compound; case; theory; remark; result
initially bare Ru(0001) after adding 15.9 O per nm²; one impact of a neutral 25 eV Ar atom, along the normal, straight-in line passing 0.79 Å from O (z = +1.2 Å) and 0.77 Å from Ru (z = 0), z from the top, slab at 0 K, depth convention positive below the host's highest atom; r2SCAN molecular dynamics; one trajectory, not a mean; "change in potential energy ΔU at t = 56.9 fs 13.93 eV; change in potential energy ΔU at t = 71.9 fs 15.62 eV; change in potential energy ΔU at t = 86.9 fs 11.65 eV; change in potential energy ΔU at t = 101.7 fs 14.93 eV; change in potential energy ΔU at t = 142.2 fs 11.81 eV; change in potential energy ΔU at t = 469.6 fs 6.45 eV"
Si(111)-H (one H per top Si atom) with Cl substituted for H at 7.8 nm⁻²; one impact of a neutral 50 eV Ar atom, along the normal, straight-in line passing 1.72 Å from Cl (z = +2.1 Å) and 1.72 Å from Si (z = 0), z from the top, slab at 0 K, depth convention positive below the host's highest atom; r2SCAN molecular dynamics; one trajectory, not a mean; "change in potential energy ΔU at t = 0.8 fs -0.02 eV; change in potential energy ΔU at t = 5 fs 0.04 eV; change in potential energy ΔU at t = 9.2 fs 0.61 eV; change in potential energy ΔU at t = 13.5 fs 3.00 eV; change in potential energy ΔU at t = 17.9 fs 7.16 eV; change in potential energy ΔU at t = 22.5 fs 7.86 eV"
fluorinated (001) surface of monoclinic HfO₂ with 7.6 bridging F per nm²; recoil ejection of Hf from the surface, kick 50° from the outward normal at a random open azimuth to the Hf atom, which has 4 Hf-O and 2 Hf-F bonds to the surface and lies 1.13 Å below the highest atom, 1.06 nm² cell at 0 K, one trajectory after a recoil of 36.23 eV; r2SCAN molecular dynamics; may be off, as the trajectory didn't conserve energy well; "change in potential energy ΔU at t = 117.59 fs 15.92 eV; change in potential energy ΔU at t = 152.63 fs 17.75 eV; change in potential energy ΔU at t = 193.41 fs 17.77 eV"
bare wz-ZnO(101̄0); recoil ejection of Zn from the surface, initial kinetic energy 9.671 eV on the Zn atom 0.34 Å beneath the highest atom (Zn-O bonds to the surface: 3), velocity 25° from the outward normal at a random open azimuth, 1.34 nm² cell, 0 K, one trajectory; r2SCAN molecular dynamics; -; "change in potential energy ΔU at t = 11.55 fs 0.86 eV; change in potential energy ΔU at t = 22.68 fs 2.55 eV; change in potential energy ΔU at t = 35.76 fs 4.50 eV; change in potential energy ΔU at t = 51.78 fs 5.83 eV; change in potential energy ΔU at t = 72.76 fs 7.16 eV; change in potential energy ΔU at t = 102.76 fs 7.52 eV"
β-Si3N4(0001) with 6.0 F and 6.0 NH per nm²; one impact of a neutral 25 eV Ar atom, incident along the normal, on a line that passes 0.15 Å from H 0.7 Å above the top and 0.52 Å from N 0.2 Å below the top, slab at 0 K, depths below the host's highest atom, negative above it; r2SCAN molecular dynamics; one trajectory, not a mean; "change in potential energy ΔU at t = 218.7 fs 7.46 eV; change in potential energy ΔU at t = 259.7 fs 7.18 eV"
bare (0001) face of Co; recoil ejection of Co from the surface, outermost Co atom (9 Co–Co bonds to the surface) given a recoil energy of 6.708 eV along the outward normal, 0.63 nm² cell, 0 K, single trajectory; r2SCAN molecular dynamics; -; "change in potential energy ΔU at t = 108.7 fs 5.55 eV; change in potential energy ΔU at t = 140.84 fs 5.77 eV; change in potential energy ΔU at t = 175.39 fs 5.99 eV"
AlN(101̄0) terminated by one OH per surface Al atom and one H per surface N atom; recoil ejection of Al from the surface, individual trajectory of aluminum recoiling perpendicularly outward from 3.09 Å below the slab's highest atom, initial kinetic energy 24.74 eV, 4 Al–N bonds to the surface, 0 K, 0.93 nm² cell; r2SCAN molecular dynamics; -; "change in potential energy ΔU at t = 4.11 fs 2.09 eV; change in potential energy ΔU at t = 8.5 fs 4.30 eV; change in potential energy ΔU at t = 12.38 fs 5.00 eV; change in potential energy ΔU at t = 17.34 fs 6.58 eV; change in potential energy ΔU at t = 22.76 fs 9.22 eV; change in potential energy ΔU at t = 27.68 fs 11.15 eV"
α-quartz SiO₂(0001) bearing 9.7 geminal silanols/nm² in which 9.7 OH/nm² were exchanged for Cl; recoil ejection of OSiCl3 from the surface, 21.11 eV of recoil energy imparted along the outward normal to the entire OSiCl₃ moiety, attached via 1 O–Si bond with its O lying 2.95 Å beneath the topmost atom, 1.44 nm² simulation cell, 0 K, single run; r2SCAN molecular dynamics; -; "change in potential energy ΔU at t = 9.9 fs 1.43 eV; change in potential energy ΔU at t = 20.25 fs 3.17 eV; change in potential energy ΔU at t = 32.58 fs 5.54 eV; change in potential energy ΔU at t = 45.79 fs 7.61 eV; change in potential energy ΔU at t = 63.01 fs 10.34 eV; change in potential energy ΔU at t = 82.93 fs 12.91 eV"